Computed values

Crystal & Symmetry & Theory & Average electron effective mass [m_e] \\
\hline
In3Ga3SSe5 & Cm & r²SCAN+D3(BJ) & 0.16 \\
Cd2 Cs2 Po2 S1 & C2/m & r2SCAN & 0.18 \\